compound  case  functional  Bader charge of the reacting Hf atom at the transition state [e]  Bader charge of the reacting F atom at the transition state [e]  Bader charge of the reacting Si atom at the transition state [e]  Bader charge of the reacting Cl atom at the transition state [e]
HfF4(-111)  ligand transfer F* + SiCl2(CH3)2 → Cl* + SiFCl(CH3)2, which hands Cl to a top Hf atom (originally bonded to 6 F), 1.78 nm² cell  r2SCAN+rVV10  2.87  -0.81  2.95  -0.68